DFT results

Task: estimate the DFT (r2SCAN) result for niobium replacing silicon in 4H-silicon carbide (4H polytype, quasi-cubic (k) Si site, charge +1).
Answer: Nb off-centering distance d_off 0.06 angstrom